Calculations on gaseous ZrCp(OH) (name: (cyclopentadienyl)(hydroxo)zirconium) with r²SCAN-D4//ωB97X-D3(BJ) (remark: not checked against measurements) yield a VIE of 5.94 eV, an adiabatic ionization potential of 5.90 eV and an EA_vert of 0.33 eV.